We ran PBEsol on rhenium incorporated on the strontium sublattice (8-fold site) in strontium hafnate [Cmcm, no. 63] (1 of 8 replaced) (remark: doubtful: the cell's symmetry or starting geometry may have kept it from a lower structure) and found that its mean distance between the dopant and its 8 nearest neighbours is 2.670 Å and its volume change per atom is -1.794 %.
When rhodium incorporated on the zirconium sublattice in c-zirconium(IV) nitride [I4̄3d, no. 220] (16.7% Rh doping) is calculated with r²SCAN, the mean distance between the dopant and its 8 nearest neighbours is 2.324 Å and the volume change per atom is 1.705 %.
When As substituting for Mn in MnGa4 [R-3m] (1 in 6) is calculated with PBEsol, the mean distance between the dopant and its 8 nearest neighbours is 2.783 Å and the volume change per atom is 1.699 %.
When cobalt incorporated on the hafnium sublattice in cubic hafnium(IV) nitride [I4̄3d, no. 220] (1 of 12 replaced) is calculated with PBEsol (remark: doubtful: the result may have an error that comes from the set-up or the analysis), the mean distance between the dopant and its 8 nearest neighbours is 2.244 Å.
When Ir substituting for In (site 1 of 2) in InSb-IV [Cmcm] (1 in 12) is calculated with PBEsol, the mean distance between the dopant and its 8 nearest neighbours is 3.002 Å and the volume change per atom is -1.873 %.
We ran r²SCAN on gallium incorporated on the lead sublattice in tetragonal lead titanate [P4mm, no. 99] (16.7% Ga doping) (remark: doubtful: the result may have an error that comes from the set-up or the analysis) and found that its mean distance between the dopant and its 8 nearest neighbours is 2.556 Å.
We ran r²SCAN on Nb substituting for Au in purple plague (AuAl2) [Fm-3m] (1 in 8) and found that its mean distance between the dopant and its 8 nearest neighbours is 2.720 Å and its volume change per atom is 1.569 %.
We ran PBEsol on arsenic incorporated on the phosphorus sublattice in ScPSe [P4/nmm, no. 129] (6.25% As doping) (remark: doubtful: differences from other cells or methods may come from unequal k-meshes, smearings or other settings) and found that its mean distance between the dopant and its 8 nearest neighbours is 2.702 Å.
When phosphorus incorporated on the tellurium sublattice (site 1 of 3) in La₂SbTe₃ [P4/nmm, no. 129] (16.7% P doping) is calculated with r²SCAN (remark: doubtful: the cell's symmetry or starting geometry may have kept it from a lower structure), the mean distance between the dopant and its 8 nearest neighbours is 3.208 Å.
We ran HSE06 on rhodium incorporated on the hafnium sublattice in zircon-type hafnium silicate (1 of 8 replaced) (remark: doubtful: the result may have an error that comes from the set-up or the analysis) and found that its mean distance between the dopant and its 8 nearest neighbours is 2.215 Å.
When tantalum incorporated on the calcium sublattice in triclinic CaGe₂O₅ (1 of 4 replaced) is calculated with r²SCAN (remark: doubtful: the result may have an error that comes from the set-up or the analysis), the mean distance between the dopant and its 8 nearest neighbours is 2.316 Å.